First-principles data

NdZnSbO in P4/nmm
functional: r2SCAN
remark: 4f moments left out
net magnetization: 0.00 μB per atom

Cd₃BeS₄ in I-42m
functional: HSE06
net magnetization: 0.00 μB per atom

LiGaGe₂Te₆ in Cc
functional: HSEsol
net magnetization: 0.00 μB per atom

MgAu₂ in Cmcm
functional: r2SCAN+rVV10
net magnetization: 0.00 μB per atom

Nd4AsTe3 in C2/m
functional: r2SCAN+rVV10
remark: 4f moments left out
net magnetization: 0.00 μB per atom

MnFe₅ in Amm2
functional: r2SCAN
net magnetization: 2.96 μB per atom

CrSI in Pmmn
functional: r2SCAN+rVV10
remark: the magnetic order is undecided
net magnetization: 1.00 μB per atom

InAsSe in Cmc2₁
functional: r2SCAN+rVV10
net magnetization: 0.00 μB per atom